First-principles data

crystal	case	theory	result
wurtzite gallium(III) nitride	magnesium–scandium complex (MgGa–ScGa), Cs-symmetric defect, net charge -1	DFT (r2SCAN)	mean distance from Mg to 4 N neighbours (for the defect's Mg) 2.032 Å; net spin moment 0 μB
beta-trisilicon tetranitride	magnesium at the silicon position (MgSi), Cs-symmetric defect, net charge 0	RPBE at r2SCAN's lattice	mean distance from Mg to 4 N neighbours (for the defect's Mg) 1.941 Å